DFT results

At the DFT-LDA level, a neutral sulfur vacancy (site 1 of 2) in orthorhombic LiGaS2 (32-atom cell, from the pure elements) (remark: doubtful: it includes the strain energy of another functional's geometry) shows a defect formation energy of 3.1 eV.
At the DFT-LDA level, a (001)-oriented surface of anatase-type ZrO2 (13.5 Å film) shows an ionization energy of 6.3 eV.
According to DFT (PBEsol), a (001)-oriented surface of ordered Si0.5Ge0.5 (space group #12) (6.7 Å film, hydrogen-capped) has an electron affinity of 3.6 eV.
At the HSE06@PBE level, a (110)-oriented surface of antifluorite Na2Se (19.3 Å film) shows an ionization energy of 5.3 eV.
At the WC level, a (11-20)-oriented surface of GaBP2 (space group #156) (3.5 Å film) shows an electron affinity of 4.3 eV.
According to r2SCAN meta-GGA, the (100) surface of HfO2 (space group P42/nmc) (5.4 Å film) (remark: doubtful: it includes the strain energy of another functional's geometry) has a surface energy of 2.1 J/m2.
At the DFT-LDA level, an atomically thin sheet of orthorhombic GeSe (2 layers) shows a cleavage energy of 0.4 J/m2.
At the DFT-LDA level, Cr3Co3Ir2 (space group #187) (remark: doubtful: the average over energy may be far from the value at the Fermi level itself, and can even change the other way) shows a density of states within about 0.4 eV of the Fermi level of 1.101 states/eV per atom.
At the DFT (PBE) level, a zinc substitutional on indium in InGa2PAs2 (space group #156) (1 in 4) shows a substitution energy of 0.1 eV.
According to DFT (PBE), Na substituting for Ag (site 2 of 3) in Ag3Cu5O4 (space group P2/m) (1 in 6) has a lattice constant a of 4.321 Å, a lattice constant b of 6.091 Å, a lattice constant c of 7.002 Å, a mean distance from the doped site to its 2 nearest neighbours of 2.163 Å and a change in volume per atom of 0.405 %.
At the DFT (PBEsol) level, ordered MgGe0.5Si0.5N2 (space group #7) shows a volume of 11 Å³/atom.
At the DFT (PBEsol) level, a neutral zinc vacancy in ordered Mg0.75Zn0.25O (space group #12) (32-atom cell) shows a net spin moment of the cell of 1.963 μB and a largest spin moment on one atom of 0.149 μB.
According to DFT (PBEsol), a (100)-oriented surface of Au3CuSn4 (space group #12) (16.2 Å film) has a work function of 4.6 eV.
According to r2SCAN meta-GGA, the (110) surface of CaB6 (space group Pm-3m) (11.7 Å film) has a surface energy of 3.1 J/m2.
According to r2SCAN+D3(BJ), the (001) surface of ZnBi (space group Pbca) (8.3 Å film) has an ionization energy of 4.2 eV.
At the DFT (PBE) level, a carbon substitutional on nitrogen (site 4 of 5) in ordered Hf0.4Zr0.2Ti0.4N (space group #44) (10% C) shows a density of states within about 0.4 eV of the Fermi level of 0.367 states/eV per atom.